{"formula": "α-PbF2", "sg": "No. 62", "expt.": "bulk modulus = 66 GPa (PbCl2 type)", "xc": "PBEsol", "bulk modulus K [GPa]": 51}
{"formula": "La2Rh2Ag", "sg": "P2/m", "case": "+1.2% biaxial strain in the (001) plane", "xc": "PET-MAD-S 1.6 (machine-learned potential)", "E_strain [meV atom⁻¹]": 2.766, "⟨σ∥⟩ (tension positive) [GPa]": 1.564}
{"formula": "FeBa2H6", "sg": "No. 225", "xc": "PBEsol+DMFT", "largest screened d-shell local moment in the paramagnetic phase [Bohr magnetons]": 0.001, "largest instantaneous d-electron local moment [Bohr magnetons]": 1.257}
{"formula": "AlGaIn2P4", "sg": "No. 156", "xc": "DD-r2SCANH", "calculated minimum direct energy gap [eV]": 1.720}
{"formula": "ZnMgTe2", "sg": "No. 162", "xc": "r2SCAN+SOC", "E_f [eV/atom]": -0.58}
{"formula": "AlZr2Cd", "sg": "No. 123", "xc": "r2SCAN+rVV10", "DOS near EF (about ±0.2 eV) [states/eV per atom]": 0.668, "mean magnitude of the group velocity on the Fermi surface [10⁵ m/s]": 3.940}
{"formula": "RhCdF6", "sg": "No. 148", "xc": "PBEsol", "volume per atom [Å³/atom]": 13.8}
{"formula": "AuCaO2", "sg": "No. 12", "case": "at the lattice parameters of SrAuO2", "xc": "HSE06", "calculated band gap [eV]": 2.61}
{"formula": "GaCsS2-mC16", "xc": "HSE06", "calculated band gap [eV]": 4.30}
{"formula": "WMoSr2O8", "sg": "No. 82", "xc": "PBEsol", "E_f [eV/atom]": -2.68}
{"formula": "Al2Ga2AsSb3", "sg": "No. 156", "case": "-2% isotropic strain within the (11-20) plane", "xc": "HSE06", "E_strain [meV atom⁻¹]": 8.742, "⟨σ∥⟩ (tension positive) [GPa]": -2.556}
{"formula": "Al2Mo5TiC4", "sg": "No. 156", "xc": "r2SCAN", "DOS near EF (about ±0.4 eV) [states/eV per atom]": 0.632}
{"formula": "Zn3HgSe4", "sg": "P-43m", "xc": "Stillinger-Weber (force field)", "volume per atom [Å³/atom]": 24.0}
{"formula": "Sn3MgO4", "sg": "No. 25", "xc": "rVV10", "electron effective mass m* [m_e]": 0.46}
{"formula": "Sr3BaH6Br2", "sg": "No. 8", "xc": "HSE06", "remark": "doubtful: it includes the strain energy of another functional's geometry", "mixing energy relative to Ba2H3Br and Sr2H3Br in the P-3m1 structure [meV atom⁻¹]": 6.931}
{"formula": "SnCoFeCr", "sg": "No. 216", "xc": "PET-OMat-S (machine-learned potential)", "isotropic aggregate VP [km/s]": 4.699, "transverse elastic wave velocity in the polycrystal [km/s]": 2.090, "ΘD (elastic) [K]": 291.2}
{"formula": "CsK2Br3", "sg": "Immm", "xc": "PBEsol", "lowest zone-center optical phonon frequency (negative if imaginary) [1/cm]": 41.78, "mean clamped-ion dielectric constant": 2.637, "direction-averaged n(0)": 1.624}
{"formula": "Ag2SrP4", "sg": "No. 139", "xc": "LDA", "calculated band gap [eV]": 0.00}
{"formula": "ZnHg2CdTe4", "sg": "No. 115", "xc": "PBEsol", "E_f [eV/atom]": -0.26}
{"formula": "ZrTi3C2As2", "sg": "No. 156", "xc": "HSEsol+SOC", "DOS near EF (about ±0.2 eV) [states/eV per atom]": 0.531}
{"formula": "IrAsSe", "sg": "P213", "xc": "N12", "low-frequency dielectric constant": 21.4}
{"formula": "IrW2Ti", "sg": "No. 131", "case": "at the lattice parameters of TiV2Ir", "xc": "r2SCAN", "calculated band gap [eV]": 0.00}
{"formula": "SrZn2Ag3", "sg": "P6/mmm", "case": "on the lattice of SrMg2Ag3", "xc": "PBEsol", "room-temperature resistivity [μΩ cm]": 13.3}
{"formula": "AlGaZn2", "sg": "No. 12", "xc": "r2SCAN", "volume per atom [Å³/atom]": 15.5}